{"compound": "hafnium dioxide (HfO₂)", "space_group": "#29", "system": "oxygen vacancy adjacent to titanium at the hafnium position (V_O–Ti_Hf), most stable geometry for each charge state", "method": "r2SCAN", "remark": "its two charges lie on unlike sites or axes; not checked against measurements", "transition level above valence band (+1/-1) [eV]": 3.46, "pressure coefficient of the transition level's height above the valence band (+1/-1) [meV/GPa]": 3, "pressure coefficient of the transition level's depth below the conduction band (+1/-1) [meV/GPa]": 8}
{"compound": "4H-SiC", "space_group": "P63mc", "system": "As on Si's site next to F on C's site, in its lowest form at each charge", "method": "HSE06", "remark": "not checked against measurements", "transition level above valence band (+1/0) [eV]": 2.49, "pressure coefficient of the transition level's height above the valence band (+1/0) [meV/GPa]": 0, "pressure coefficient of the transition level's depth below the conduction band (+1/0) [meV/GPa]": 2}